Calculated properties

[HSE06@PBE] Ca3SnI8 in P3m1, trigonal, with the lattice vectors of Pb3SnI8: calculated Eg (direct) = 2.855 eV
[HSE06@PBE] InAlO3 in P63/mmc, hexagonal, pressure: 3 GPa: calculated Eg = 4.1 eV